DFT results

| compound | case | theory | electron affinity [eV] |
|---|---|---|---|
| HfS$_{2}$ | titanium on the hafnium site in a sheet, 25% Ti substitution | sX-LDA | 5.6 |